Simulation summary

TiAl(101) on Ta2C(01−11) (anti-CdI2 structure); r2SCAN+rVV10; interfacial cleavage energy: 3.96 J/m2; work of adhesion (lesser of the work of separation and twice the metal surface energy): 3.96 J/m2; θc: 21 °; equilibrium interface separation deq: 2.21 Å
I4/mmm Ba2ZrS4(001) on Ia-3 Lu2O3(100); r2SCAN+rVV10; work of separation (WoS): 1.36 J/m2; shortest nearest-neighbour distance across the interface: 2.29 Å; interface dipole Δ: 0.48 eV